{"compound": "gaseous InBr2I⁺", "system": "doublet, cation of: dibromoiodoindium", "method": "ωB97X-D3(BJ)", "maximum Hirshfeld N_α − N_β on one Br atom": 0.33, "Hirshfeld spin population on the I atom": 0.67}
{"compound": "gaseous IrCl(CO)2", "system": "name: dicarbonylchloroiridium", "method": "binary-encounter-Bethe (BEB) theory on Hartree-Fock orbitals with an ωB97M-V threshold", "remark": "not checked against measurements; Hartree-Fock's electronic state may differ from DFT's", "total cross section for ionization by electron impact at 70 eV [Å²]": 12.9, "total cross section for ionization by electron impact at 100 eV [Å²]": 13.0, "total cross section for ionization by electron impact at 200 eV [Å²]": 10.8, "total cross section for ionization by electron impact at 500 eV [Å²]": 6.57, "total cross section for ionization by electron impact at 1000 eV [Å²]": 4.05}
{"compound": "the reaction CH2C(CH)OH* → CHC(CH)OH* + H* on Ni(111)", "method": "rev-vdW-DF2", "C–H distance in the transition state, breaking bond [Å]": 1.69, "magnitude of the TS imaginary frequency with the slab atoms held fixed [cm^-1]": 840, "q_ads(TS), net Bader charge [e]": -0.62, "ZPVE correction to the forward barrier height [eV]": -0.13}
{"compound": "the reaction P2* → 2 P* on Al-terminated γ-TiAl(110)", "method": "harmonic transition-state theory on r2SCAN+rVV10//rev-vdW-DF2", "remark": "the same calculation in rev-vdW-DF2 missed its lab check on barriers; the slab's lower magnetic state isn't used", "log10 of the rate constant of the forward reaction in s⁻¹ at 200 °C": 7.8, "log10 of the rate constant of the forward reaction in s⁻¹ at 300 °C": 8.8, "log10 of the rate constant of the forward reaction in s⁻¹ at 400 °C": 9.4, "log10 of the reverse rate constant in s⁻¹ at 300 °C, per site at unit coverages": 9.2}
{"compound": "an extra W atom in amorphous Ta50Si20N30", "system": "relaxed from the largest voids, mean over sites", "method": "r2SCAN meta-GGA", "remark": "a learned potential made the glass", "Bader charge of W at the saddle point of the lowest-barrier hop [e]": 0.18, "volume enclosed by the zero-flux surfaces around W at the lowest-barrier hop's saddle point [Å³]": 17.0, "magnetic moment of W at the saddle point of the lowest-barrier hop [μ_B]": 0.0, "d_NN(W) at the saddle point of the lowest-barrier hop [Å]": 2.14}
{"compound": "gas-phase reaction Ga(dmap)3 → Ga(dmap)2 + dmap", "system": "dmap: 1-dimethylamino-2-propoxo", "method": "PBE0-D3(BJ)", "Ga-O internuclear distance to the outgoing ligand in the undissociated reactant [Å]": 1.813, "Ga-N internuclear distance to the outgoing ligand in the undissociated reactant [Å]": 3.732, "Wiberg-Mayer bond order to the leaving group (total)": 0.71, "relaxed bond stiffness (inverse compliance) of the bond being cleaved [N/m]": 291, "net Bader charge on the leaving group in the reactant [e]": -0.70, "unrelaxed electronic dissociation energy [kJ mol⁻¹]": 423}
{"compound": "the aqueous cleavage of the Si-Si bond of SiH2(OH)-Si(SiH3)3 (a cluster model of silicon) by water", "system": "3 further explicit waters, in pure water, direct path with no adduct", "method": "ωB97M-V/SMD//B3LYP-D4", "remark": "this method missed its lab check; in ωB97M-V/SMD it lies below a neighboring minimum, so is no barrier from that side", "relative free energy of the second transition structure (H transfer) at 25 °C, with the sum of the isolated reactants set to zero [kJ mol⁻¹]": 45.6}
{"compound": "gas-phase dissociative ionization e⁻ + GeCl2(thf) → GeCl2⁺ + THF + 2 e⁻", "system": "thf: tetrahydrofuran", "method": "r2SCAN-D4//ωB97X-D3(BJ)", "remark": "not checked against measurements", "E_th (thermochemical, 0 K) [eV]": 10.81}